First-principles data

LAK on r²SCAN geometries gives an In atom (neighbours O at 2.03, 2.10, 2.12, 2.15 and 2.21 Å; nearest metal Ga at 2.91 Å; 3.0 Å from the defect) at an O vacancy (charge +1; the missing O was bonded to 3 In and 1 Ga; nearest metals Ga at 2.2 Å, In at 2.3 Å, In at 2.4 Å, In at 2.8 Å and In at 3.0 Å) in amorphous InGaZnO4 of low density (5.53 g/cm³) (remark: not checked against measurements; a learned potential made the glass; the isotropic part lacks core polarization; this form is never the stable one in HSE06) a ¹¹⁵In isotropic hyperfine coupling constant of -28.9 MHz, a ¹¹⁵In hyperfine coupling tensor principal component (smallest in magnitude) of -28.2 MHz, a principal value of A(¹¹⁵In) with the second-largest magnitude of -28.7 MHz and a principal hyperfine parameter A$_{ii}$ of ¹¹⁵In (largest in magnitude) of -29.7 MHz.